Simulation summary

r²SCAN+rVV10 gives antipolar Pbca-HfO2 with 3.12% of the host cations replaced by calcium and 3.12% by molybdenum (stress-free, one quasi-random Hf30CaMoO64 cell) an average QTAIM atomic charge of Ca of 1.58 e, an average QTAIM atomic charge of Hf of 2.73 e, an average QTAIM atomic charge of Mo of 2.85 e and an average QTAIM atomic charge of O of -1.35 e.